Computed values

[TASK] regular C-C bond with added 2 F near the interface of SiO2 on the polar faces of 4H-SiC (model 4), 1.1 Å deep in 4H-SiC, interface 1, Si-face (0001) 4H-SiC/SiO2 (remark: one site in one model; shallow levels aren't counted; the passivant doesn't stay bonded at the defect; the defect moves or rebonds away from this site): stable charge state at the VBM of 4H-SiC = 1 e, defect charge state with the Fermi level at the conduction band edge of 4H-SiC = -2 e